DFT results

With PBEsol on rescaled r²SCAN geometries, we obtain for one carbon atom introduced into the amorphous Ti₃₅Si₂₂N₄₃ structure (single cell, highest saddle of the easiest percolating path, neighbours Si 1.87, Ti 1.97, Ti 1.98 Å, no ZPE) (remark: not checked against measurements; a cell of the glass isn't fully settled; the settled glass's own saddles weren't calculated, which makes the barrier unsure; for H in metallic glasses such barriers are mostly above the measured ones; a learned potential made the glass) an activation energy for permeation per atom, referenced to carbon in diamond of 2.12 eV.
With DFT-r2SCAN, we obtain for one boron atom introduced into the amorphous Ti₃₇Al₂₇C₃₆ structure (in one cell, at the highest saddle of the easiest endless path, with nearby atoms Al 2.06, Al 2.10, Ti 2.20, Al 2.31 Å away, without zero-point energy) (remark: not checked against measurements; for H in metallic glasses such barriers are mostly above the measured ones; a learned potential made the glass) an activation energy of permeation per B atom, w.r.t. α-rhombohedral B of 1.56 eV.
With DFT-r2SCAN, we obtain for one fluorine atom introduced into the amorphous W₆₄B₂₀N₁₆ structure (in a single cell, highest saddle point of the easiest unbounded migration path, W neighbours at 2.02, 2.07, 2.31, 2.41 Å, ZPE-uncorrected) (remark: not checked against measurements; a cell of the glass isn't fully settled; the settled glass's own saddles weren't calculated, which makes the barrier unsure; an unconverged hop may be higher; for H in metallic glasses such barriers are mostly above the measured ones; a learned potential made the glass) an Ea,perm (per atom, vs. F₂ gas) of 0.49 eV.
With RPBE on rescaled r²SCAN geometries, we obtain for one argon atom introduced into the amorphous TiSi structure (averaged over supercells, no ZPE correction) (remark: not checked against measurements; the chain of hops may not join up in DFT; for H in metallic glasses such barriers are mostly above the measured ones; a learned potential made the glass) a permeation activation energy per atom relative to Ar gas of 7.43 eV.
With RPBE on rescaled r²SCAN geometries, we obtain for one fluorine atom introduced into the amorphous TaC structure (averaged over supercells, no ZPE correction) (remark: not checked against measurements; an unconverged hop may be higher; leaves out a cell with no converged saddle; for H in metallic glasses such barriers are mostly above the measured ones; a learned potential made the glass) an Ea,perm (per atom, vs. F₂ gas) of -0.04 eV.
With PBEsol on rescaled r²SCAN geometries, we obtain for an extra C atom in amorphous Ta75Si25 (in one cell, at the highest saddle of the easiest endless path, with nearby atoms Si 1.95, Ta 2.04, Ta 2.06, Ta 2.16, Ta 2.46 Å away, without zero-point energy) (remark: not checked against measurements; for H in metallic glasses such barriers are mostly above the measured ones; a learned potential made the glass) an activation energy for permeation per atom, referenced to carbon in diamond of 1.15 eV and an activation energy for diffusion Qd of 2.63 eV.
With RPBE on rescaled r²SCAN geometries, we obtain for one helium atom introduced into the amorphous WN structure (single cell, highest saddle of the easiest percolating path, neighbours W 1.76, N 1.79, N 2.05 Å, no ZPE) (remark: not checked against measurements; for H in metallic glasses such barriers are mostly above the measured ones; a learned potential made the glass) a permeation activation energy per atom relative to He gas of 4.22 eV and an activation energy for diffusion Qd of 3.14 eV.
With PBEsol on rescaled r²SCAN geometries, we obtain for one helium atom introduced into the amorphous Ru₅₀Ta₅₀ structure (one supercell, rate-limiting saddle of the lowest-barrier percolating path, Ta at 1.81 and 2.08 Å and Ru at 2.27 Å nearby, without ZPE) (remark: not checked against measurements; for H in metallic glasses such barriers are mostly above the measured ones; a learned potential made the glass) a permeation activation energy per atom relative to He gas of 3.89 eV and an activation energy for diffusion Qd of 1.57 eV.